First-principles data

Calculations on a Zn atom (bonded to 4 O; 3.30 Å from the defect) at an O vacancy holding two H (charge 0; as two H on metals; the missing O was bonded to 1 In and 3 Zn; nearest metals Zn at 1.9 Å, In at 2.0 Å, Zn at 2.1 Å, Zn at 2.9 Å and Zn at 3.1 Å) in InGaZnO<sub>4</sub> (amorphous, low density, 4.75 g/cm³) with HSE06 on r2SCAN geometries (remark: such values missed their lab check; a learned potential made the glass) yield a ⁶⁷Zn quadrupolar coupling constant C_Q of -22.5 MHz.